Calculated properties

CN$_5$Zr$_6$ (C2/m) (under uniaxial strain of -1% in the [010] direction) was studied in DFT (r2SCAN), where its longest distance from Zr to its first shell of neighbours equals 2.345 Å and its mean transverse strain equals 0.246 %.

AgAuIn$_2$Te$_8$ (P$\bar{1}$) was studied in DFT (LDA), where its density of states within about 0.4 eV of the Fermi level equals 0.512 states/eV per atom.

MoO$_4$Sn (I4$_1$md) was studied in PBEsol+DMFT, where its largest lasting moment of a d shell in the paramagnet equals 1.752 μB and its largest instantaneous moment of a d shell equals 2.160 μB.

Cu$_2$NbTi$_3$ (P4/mmm) (-1.2% (100) biaxial strain) was studied in PET-OMat-S (machine-learned potential), where its energy relative to the unstrained cell equals 0.647 meV/atom and its mean in-plane stress, positive in tension equals -0.580 GPa.

La$_3$O$_3$Se (R$\bar{3}$) was studied in DFT (r2SCAN), where its formation energy equals -3.34 eV per atom.

Within r²SCAN+D3(BJ), Ba$_5$Ga$_5$Sn (P$\bar{6}$m2) is found to have a density of states within about 0.4 eV of the Fermi level of 0.350 states/eV per atom.

WAlS4 (Cmmm) was studied in r²SCAN+rVV10, where its density of states within about 0.2 eV of the Fermi level equals 0.573 states/eV per atom.

Within DFT (r2SCAN), Ge$_3$H$_3$O$_6$Sc (R3m) (at 3 GPa) is found to have a change in volume of -10.12 %.